Simulation summary

## AlCuRu₂ (P4/mmm, #123)
LDA results
remark: without LO-TO splitting
ω_max(Γ): 359 1/cm

## Br₃Hg₃N (Pm, #6), keeping the Hg₃NI₃ lattice
PET-OMat-S (machine-learned potential) results
remark: without LO-TO splitting
ω_max(Γ): 526 1/cm